We ran transition-state theory on RPBE with PBEsol's prefactor on the Ti monomer at an A step (square microfacet) on Hf(0001) (remark: the same calculation in r2SCAN+rVV10 missed its lab check on barriers; the slab's magnetism may be an artefact) and found that its hopping rate per path for step descent at 25 °C is 8.3e-11 s⁻¹, its hopping rate per path for step descent at 100 °C is 2.5e-06 s⁻¹, its hopping rate per path for step descent at 250 °C is 0.33 s⁻¹ and its hopping rate per path for step descent at 400 °C is 230 s⁻¹.
When Cu/Os(0001) (single adatom, B step, triangular microfacet) is calculated with transition-state theory on PBEsol with r2SCAN+rVV10's prefactor (remark: the same calculation in r2SCAN+rVV10 missed its lab check on barriers), the hopping rate per path for step descent at 25 °C is 24000 s⁻¹, the hopping rate per path for step descent at 100 °C is 950000 s⁻¹, the hopping rate per path for step descent at 250 °C is 6.2e+07 s⁻¹ and the hopping rate per path for step descent at 400 °C is 6.2e+08 s⁻¹.